## clean W(110), HCOOH adsorbed, 1.13 nm² supercell, gas pressure 10 Pa
transition-state theory on r2SCAN+rVV10 results
log10 of the equilibrium fractional coverage by the intact molecule, ignoring reactions (250 °C): 0.0

## amorphous SiO₂ with 4.1 OH/nm², tetrakis(ethylmethylamido)hafnium adsorbed on a full inhibitor layer of (dimethylamino)trimethylsilane (bound by SiMe3(NMe2) + H* → SiC3H9* + C2H7N; 2.8 per nm²), 1.45 nm² supercell, gas pressure 10 Pa
transition-state theory on ωB97M-V//r2SCAN+rVV10 results
remark: not checked against measurements; one patch of a glass that a learned potential made; the slab has a lower form; with estimated vibrations
log10 of the equilibrium fractional coverage by the intact molecule, ignoring reactions (250 °C): -8.8

## clean Cu(111), (cyclopentadienyl)tris(dimethylamido)hafnium adsorbed on a full inhibitor layer of butylphosphonic acid (bound by BuPO3H2 → PC4H10O3* + ½ H2; 5.4 per nm²), 1.48 nm² supercell, gas pressure 10 Pa
transition-state theory on rev-vdW-DF2//r2SCAN+rVV10 results
remark: not checked against measurements; with estimated vibrations
log10 of the equilibrium fractional coverage by the intact molecule, ignoring reactions (250 °C): -11.4

## β-Si₃N₄(0001) functionalized with Si-H (6.0 nm⁻²) and NH (6.0 nm⁻²), aniline adsorbed, 1.50 nm² supercell, gas pressure 10 Pa
transition-state theory on r2SCAN+rVV10 results
remark: not checked against measurements
log10 of the equilibrium fractional coverage by the intact molecule, ignoring reactions (250 °C): -7.5

## clean Ru(0001), trimethylaluminium adsorbed on a full inhibitor layer of aniline (bound by aniline → C6H6N* + ½ H2; 1.9 per nm²), 1.57 nm² supercell, gas pressure 10 Pa
transition-state theory on r2SCAN+rVV10 results
remark: not checked against measurements; with estimated vibrations
log10 of the equilibrium fractional coverage by the intact molecule, ignoring reactions (250 °C): 0.0

## amorphous Ta₂O₅ with 4.7 OH/nm², tris(acetylacetonato)ruthenium adsorbed, 1.27 nm² supercell, gas pressure 10 Pa
transition-state theory on HSE06-D3(BJ)//r2SCAN+rVV10 results
remark: not checked against measurements; crowded by its periodic images; one patch of a glass that a learned potential made; the slab has a lower form
log10 of the equilibrium fractional coverage by the intact molecule, ignoring reactions (250 °C): 0.0

## O-covered TiN(111) (1 ML O in the sites the next N layer would occupy), 1/3 of the O carrying H, dicarbonyl(cyclopentadienyl)(ethyl)ruthenium adsorbed, 0.93 nm² supercell, gas pressure 10 Pa
transition-state theory on r2SCAN+rVV10 results
remark: not checked against measurements
log10 of the equilibrium fractional coverage by the intact molecule, ignoring reactions (250 °C): -5.9

## clean Mo(110), butyl(dimethylamino)dimethylsilane adsorbed, 1.12 nm² supercell, gas pressure 10 Pa
transition-state theory on optB88-vdW//r2SCAN+rVV10 results
remark: not checked against measurements; crowded by its periodic images
log10 of the equilibrium fractional coverage by the intact molecule, ignoring reactions (250 °C): -1.4

## amorphous HfO₂ with 6.7 OH/nm², tetrakis(dimethylamido)hafnium adsorbed on a full inhibitor layer of trimethoxy(phenyl)silane (bound by SiPh(OMe)3 + H* → SiC8H11O2* + CH4O; 2.5 per nm²), less one molecule per cell,, 1.19 nm² supercell, gas pressure 10 Pa
transition-state theory on r2SCAN+rVV10 results
remark: not checked against measurements; one patch of a glass that a learned potential made; the reference layer relaxed to a lower form; with estimated vibrations
log10 of the equilibrium fractional coverage by the intact molecule, ignoring reactions (250 °C): -6.7

## amorphous Al₂O₃ with 7.2 OH/nm², MoO2Cl2 adsorbed on a full inhibitor layer of butyl(dimethylamino)dimethylsilane (bound by SiMe2(nBu)(NMe2) + H* → SiC6H15* + C2H7N; 2.7 per nm²), less one molecule per cell,, 1.11 nm² supercell, gas pressure 10 Pa
transition-state theory on optB88-vdW//r2SCAN+rVV10 results
remark: not checked against measurements; one patch of a glass that a learned potential made; the reference layer relaxed to a lower form; the slab has a lower form; with estimated vibrations
log10 of the equilibrium fractional coverage by the intact molecule, ignoring reactions (400 °C): -6.9